## K2PdTe2 (Immm)
r2SCAN+rVV10 results
ρ_calc: 4.30 g/cm³
ΔE vs. competing phases: 29 meV/atom
cohesive energy (E_coh): 3.16 eV per atom

## Rh2S3 (R-3c), temperature: 300
r²SCAN results
maximum directional lattice thermal conductivity at 300 K from the Boltzmann transport equation with r2SCAN: 27.81 W/(m·K)
lowest directional κ_L at 300 K (r2SCAN, phonon BTE): 24.77 W/(m·K)
κ_ph anisotropy ratio (max/min, 300 K, r2SCAN-BTE): 1.12
r2SCAN-BTE orientationally averaged lattice thermal conductivity at 300 K in the isotopically pure limit: 25.97 W/(m·K)
mean phonon Γ/ω at 300 K (r2SCAN BTE): 0.4 %
r2SCAN BTE coherent share of κ_lat at 300 K: 0.0 %

## Sc2Sn7 (I-4m2)
r²SCAN results
magnetic moment: 0.00 μB/atom

## LiSrAs (Pnma)
optB86b-vdW results
ρ_calc: 4.11 g/cm³
ΔE vs. competing phases: -68 meV/atom

## BiMgSe2I (C2/m)
r2SCAN+rVV10 results
maximum n⁷p²/(ρv) for Brillouin scattering: 2137 10⁻⁹ m² s/kg
pressure coefficient of the mean refractive index: 40.18 10⁻³ per GPa
largest stress-optical coefficient: 37 per TPa
maximum acousto-optic figure of merit M_2 for longitudinal waves: 124.4 10⁻¹⁵ s³/kg

## BrIO2Y2 (P4mm)
r2SCAN+rVV10 results
ρ_calc: 5.27 g/cm³
ΔE vs. competing phases: 5 meV/atom
cohesive energy (E_coh): 6.04 eV per atom

## perovskite NaO3W
PBEsol results
current spin polarisation (positive for majority spin): 0.0 %

## Cu4InMg (F-43m)
r²SCAN results
ρ_calc: 7.66 g/cm³
ΔE vs. competing phases: -22 meV/atom
cohesive energy (E_coh): 3.40 eV per atom
density of states at the Fermi level: 0.43 per eV per atom

## MoTa (P4/nmm)
phonons alone in PBEsol, at 300 K results
electronic mean free path ℓ at T = 300 K: 13.0 nm

## 4H-PbI2 (P63mc)
rev-vdW-DF2 results
ρ_calc: 6.00 g/cm³
ΔE vs. competing phases: -634 meV/atom
experiment: PbI2 (P-3m1): density = 6.2 g/cm³ (300 K)

## Cd4I5P (Pmm2)
r2SCAN+rVV10 results
pressure coefficient of the mean refractive index: 45.70 10⁻³ per GPa
largest stress-optical coefficient: 62 per TPa
maximum acousto-optic figure of merit M_2 for longitudinal waves: 115.54 10⁻¹⁵ s³/kg
maximum n⁷p²/(ρv) for Brillouin scattering: 1145.1 10⁻⁹ m² s/kg

## CaIn5Sn2 (I4/mmm)
linear response in PBEsol results
electron-phonon interaction constant λ: 1.00

## AsCuTe (P21/c)
rev-vdW-DF2 results
cell volume per atom: 24.3 Å^3/atom

## SbI3Br2Cl6 (P-1)
r2SCAN+rVV10 results
magnetic moment: 0.00 μB/atom

## olivine-type Cl4Na2Zn
r2SCAN+rVV10 results
ρ_calc: 2.48 g/cm³
ΔE vs. competing phases: -12 meV/atom
cohesive energy (E_coh): 3.16 eV per atom

## LiBF4 (I41/amd)
r2SCAN+rVV10 results
magnetic moment: 0.00 μB/atom

## LaNiP (P63/mmc)
r²SCAN results
resistivity ρ at 300 K: 67.7 μΩ cm

## HgO (P63mc)
rev-vdW-DF2 results
ρ_calc: 10.11 g/cm³
density of states at the Fermi level: 0.063 per eV per atom
experiment: HgO (montroydite, orthorhombic, Pnma): density = 11.14 g/cm³

## GePt2 (I4/mmm)
r²SCAN results
cell volume per atom: 16.6 Å^3/atom

## K3Nb3O15W2 (Cmm2)
r2SCAN, of the electrons alone, at long wavelengths results
refraction index: 2.240
birefringence Δn: 0.189

## BaPtSe2 (P4/mbm), temperature: 300
Boltzmann equation in r2SCAN results
isotropic average of the lattice thermal conductivity tensor at 300 K (Boltzmann transport, r2SCAN meta-GGA): 3.30 W/(m·K)

## D022 Al3Hf (I4/mmm)
linear response in PBEsol results
electron-phonon interaction constant λ: 0.20

## Br4Ga2Sn (C2/m)
r2SCAN+rVV10 results
pressure coefficient of the mean refractive index: 98.10 10⁻³ per GPa
largest stress-optical coefficient: 69.24 per TPa
maximum acousto-optic figure of merit M_2 for longitudinal waves: 453.4 10⁻¹⁵ s³/kg
maximum n⁷p²/(ρv) for Brillouin scattering: 7681.7 10⁻⁹ m² s/kg

## O14Rb3V5 (P31m)
r2SCAN+rVV10 results
remark: without LO-TO splitting
highest Γ-point phonon frequency: 1011 cm⁻¹

## LuRhPdGe2 (I-4m2)
r²SCAN results
ρ_calc: 10.17 g/cm³
ΔE vs. competing phases: 67 meV/atom
cohesive energy (E_coh): 5.10 eV per atom
density of states at the Fermi level: 0.52 per eV per atom

## AlNbRu2 (Fm-3m)
r²SCAN results
highest Γ-point phonon frequency without LO–TO splitting: 307 cm⁻¹
frequency of the lowest-lying optical mode: 205 cm⁻¹
r.m.s. frequency √⟨ω²⟩ of the vibrational modes: 222 cm⁻¹

## BaLi2S2 (I4/mmm)
r2SCAN+rVV10 results
calculated band-gap energy: 2.32 eV

## Ca2ZnWN4 (P21/m)
r²SCAN results
E_f: -1.01 eV per atom

## CsLuO6Sn2 (P63/mcm)
HSE06 results
calculated E_g (direct): 4.59 eV

## elpasolite CoCs2F6K
r2SCAN+rVV10 results
ρ_calc: 4.66 g/cm³
ΔE vs. competing phases: -49 meV/atom
cohesive energy (E_coh): 4.12 eV per atom

## Cd3LaPt2 (P6/mmm)
r²SCAN results
E_f: -0.60 eV per atom

## Au3Cd4Rh (P4/mmm)
a sum over the Fermi surface (r2SCAN on LDA's structure, without spin-orbit coupling) results
resistivity × electron MFP, worst axis: 22.0 10⁻¹⁶ Ω m²
current spin polarisation (positive for majority spin): 0.0 %